The (112̄0) surface plane of trigonal SrAl₂Si₂ [P3̄m1, No. 164] (12.5 Å film) was studied in PBE+D3 (remark: doubtful: it includes the strain energy of another functional's geometry), where its surface energy equals 0.95 J/m2.

Within r²SCAN, As incorporated on the In sublattice (next to 6 Te) in rhombohedral tetraindium tritelluride [R3̄m, No. 166] (1 in 16) is found to have a substitution energy of 1.11 eV.

Within GGA-PBE, YInScAlO6 [R3] is found to have an electron effective mass of 0.46 m_e.

Within GGA-PBE, the (110) surface of LiPS3 [C2/m] (16.9 Å film) is found to have a mean distance to the nearest neighbour of 2.135 Å, a distance between the film's outermost nuclei of 15.29 Å and a shortest distance between two atoms of 1.968 Å.